Calculated properties

An O atom (bonded to 1 In, 2 Ga and 1 Zn; 2.73 Å from the defect) at an O vacancy holding two H (charge +2; as one H on metal and a hydroxyl; the missing O was bonded to 1 In and 2 Ga; nearest metals Ga at 1.9 Å, In at 1.9 Å, Ga at 3.1 Å, Ga at 3.2 Å and Ga at 3.6 Å) in a-InGaZnO (In:Ga:Zn = 2:3:1) was studied in r²SCAN (remark: such values missed their lab check; a learned potential made the glass; includes a lasting rearrangement of the glass), where its quadrupole coupling C_Q of ¹⁷O equals 2.58 MHz and its field-gradient asymmetry η equals 0.83.

Within r2SCAN+rVV10//rev-vdW-DF2, chd adsorbed on Mo(110) precovered with 8.0 Cl per nm² (1.12 nm² cell, chd: 1,3-cyclohexadiene) (remark: the same calculation in rev-vdW-DF2 missed its lab check on clean surfaces; it binds differently on the clean surface) is found to have a change in adsorption energy from the clean surface (positive if weaker) of 2.60 eV.